| formula | symmetry | system | method | remark | surface energy γ [J/m2] |
|---|---|---|---|---|---|
| Ni2CuAl4 | R3m | (11-20) surface, 6.9 Å film | r2SCAN+rVV10 | - | 1.65 |
| NiAu2Zn | P4mm | (110) surface, 4.0 Å film | r2SCAN+rVV10 | - | 1.49 |
| Cu4As | I4/m | (110) slab, 4.1 Å thin film | hybrid DFT (HSE06) | doubtful: it includes the strain energy of another functional's geometry | 1.45 |
| Zn4CdSeTe4 | Imm2 | (100) slab, 4.3 Å thin film | hybrid DFT (HSE06) | - | 0.21 |
| Co5Fe | P-3m1 | (10-10) slab, 13.6 Å thin film | PET-OMat-S (machine-learned potential) | doubtful: the cells may differ in a second way, such as a distortion that only some of them made, so their differences needn't come from the stated change | 2.13 |
| Zn2Ca2SiGe | P-6m2 | (11-20) slab, 8.4 Å thin film | DFT (r2SCAN) | - | 1.16 |
| Ba3Cu2O5 | Immm | (010) surface, 8.1 Å film | BEEF-vdW | doubtful: it includes the strain energy of another functional's geometry | 0.58 |
| LaYGeSe | R3m | (11-20) surface, 4.2 Å film | PET-MAD-S 1.6 (machine-learned potential) | - | 0.99 |
| SrWO4 | P2/c | (010) surface, 17.3 Å film | hybrid DFT (HSE06) | doubtful: it includes the strain energy of another functional's geometry | 0.39 |
| Ag5Au | P4/mmm | (110) slab, 4.1 Å thin film | HISS | doubtful: it includes the strain energy of another functional's geometry | 0.92 |
| L12 Rh3Ta | Pm-3m | (111) slab, 13.3 Å thin film | vdW-DF3-opt1 | doubtful: it includes the strain energy of another functional's geometry | 2.80 |
| SrPSe3 | P2_1/c | (100) slab, 11.5 Å thin film | vdW-DF3-opt1 | doubtful: it includes the strain energy of another functional's geometry | 0.35 |
| PdIrSi2 | P2_1/m | (110) slab, 8.8 Å thin film | DFT (r2SCAN) | - | 1.98 |
| Sr3RuC4 | C2/m | (010) surface, 7.5 Å film | r2SCAN+SOC | doubtful: it includes the strain energy of another functional's geometry | 1.09 |
| IrCaSr2 | Pnma | (010) slab, 14.5 Å thin film | hybrid DFT (HSE06) | doubtful: it includes the strain energy of another functional's geometry | 0.39 |
| AlGa4N2P3 | R3m | (11-20) slab, 5.4 Å thin film | PET-OMAD-S (machine-learned potential) | - | 0.77 |